DFT results

rev-vdW-DF2//r2SCAN+rVV10 gives the reaction N-H* + ZrCl4 → N-ZrCl3* + HCl (first ligand exchange) on Si(100)-(2×1), with one NH2 and one H on each dimer, and every NH2 on the same side of the row (1.18 nm² cell) (remark: not checked against measurements) an adsorption energy before reaction (negative if bound) of -1.66 eV, a reaction energy (from the separated reactants to the separated products) of 0.03 eV, a reaction energy (from the separated reactants to the separated products, at the best site found) of -0.05 eV, a reaction energy (from the separated reactants to the adsorbed products, before desorption) of -0.72 eV and a desorption energy of the gaseous product of 0.75 eV.